Computed values

At the HISS level, interstitial F near the interface of amorphous Al2O3 on amorphous InGaZn4O7 (3.7 Å into the amorphous Al2O3 from interface 1, bonded to 1 Al at charge +1, bonded to 2 Al at charge -1) (remark: one site in one model; a metastable level in HSE06; the same calculation in HSE06 missed its lab check) shows a transition level above valence band of amorphous InGaZn4O7 (0/-1) of 1.03 eV.

According to DFT-r2SCAN, nitrogen on the oxygen site near the interface of a-HfO2 on a-InGaZn4O7 (2.8 Å into the amorphous HfO2 from interface 2, at a site bonded to 3 Hf + 1 Zn) (remark: one site in one model; includes a wider rearrangement of the stack; not converged with the cell's size; the same calculation in HSE06 missed its lab check) has a transition level above valence band of amorphous InGaZn4O7 (+5/+2) of 0.94 eV, a transition level above valence band of amorphous InGaZn4O7 (+2/+1) of 1.00 eV and a transition level above valence band of amorphous InGaZn4O7 (+1/-1) of 1.15 eV.